Calculated properties

Hf4AlGa (I422) by AM05 (remark: doubtful: it includes the strain energy of another functional's geometry) → energy of mixing from Hf2Ga and Hf2Al in the I4/mcm structure -3.794 meV/atom